At the PET-OMat-S (machine-learned potential) level, Hf4AsSnN2 [P-6m2] shows a Hill-averaged shear modulus G_H of 82.88 GPa, an E_Hill of 212.2 GPa, an elastic constant C11 of 240.6 GPa, an elastic constant C12 of 102.0 GPa, an elastic constant C13 of 122.7 GPa and an elastic constant C33 of 283.9 GPa.
According to PBEsol, YScCu [P4/nmm] has a density of states N(E) averaged over approximately E_F ± 0.2 eV of 1.229 states/eV per atom, a Hill-averaged shear modulus G_H of 20.98 GPa, an E_Hill of 57.00 GPa, an elastic constant C11 of 82.11 GPa, an elastic constant C12 of 58.75 GPa and an elastic constant C13 of 53.85 GPa.
According to r2SCAN, w-BN ((11-20)-plane biaxial strain: -0.5%) has a lowest zone-centre optic mode frequency (negative when imaginary) of 486.6 cm^-1, a κ_l,avg (300 K) of 688.1 W/(m·K), a basal-plane (⊥ c) lattice thermal conductivity at T = 300 K of 703.7 W/(m·K), a c-axis lattice thermal conductivity at 300 K of 656.8 W/(m·K) and an isotropic average of the lattice thermal conductivity tensor at 300 K in the absence of isotopic disorder of 1354 W/(m·K). As measured, unstrained BN (hexagonal (α-BN), P63/mmc) has a thermal conductivity of 2.9 W/(m K) (along c). As measured, unstrained BN (phase not stated) has a thermal conductivity of 60 W/(m K) (ceramic, 298 to 373 K) and a thermal conductivity of 390 W/(m K) (in the basal plane, 300 K, pyrolytic, parallel to layers, 95.6% dense).
According to GAM, Cd2Hg3ZnS6 [Cm] has a volume of 26.4 Å^3/atom.
At the PET-OMat-S (machine-learned potential) level, CuCdZn5Se7 [R3m] (remark: without LO-TO splitting) shows a maximum zone-center phonon frequency (no LO-TO splitting) of 229 cm^-1.
At the PBEsol level, BaZnSi [P-6m2] (remark: doubtful) shows an intrinsic resistivity at 300 K of 122.5 uOhm cm.
At the SevenNet-l3i5 (machine-learned potential) level, CoNbVO6 [P1] shows a lowest zone-centre optic mode frequency (negative when imaginary) of 70.43 cm^-1.
At the vdW-DF2 level, HfZrS3Te [Cm] ((100)-plane biaxial strain: -1.5%) (remark: doubtful: so small a gap may close between the k-points) shows a computed VBM–CBM gap of 0.06 eV.
According to PBEsol, Ti2Co [I4/mmm] (at p = 4 GPa) has a lowest zone-centre optic mode frequency (negative when imaginary) of 197.2 cm^-1.
At the PBEsol level, Cd2Zn4SeTe5 [P3m1] shows a Hill-averaged shear modulus G_H of 19.48 GPa, an E_Hill of 51.42 GPa, an elastic constant C11 of 75.89 GPa, an elastic constant C12 of 32.88 GPa and an elastic constant C13 of 30.58 GPa.
At the PBEsol level, Ni3Ag [Pm-3m] shows an elastic constant C12 of 157.9 GPa, an elastic constant C44 of 112.5 GPa, a maximum atom-resolved spin moment of 0.508 μ_B, a Voigt-Reuss-Hill Poisson ratio ν_VRH of 0.316, a longitudinal acoustic velocity (polycrystalline average) of 5.463 km s⁻¹ and a transverse wave speed c_T in a polycrystalline solid of 2.833 km s⁻¹.
At the r2SCAN level, Sr2RuAgN [P4/mmm] shows a c-axis resistivity scaling figure of merit (ρ_0λ) of 7.432 10⁻¹⁶ Ω m².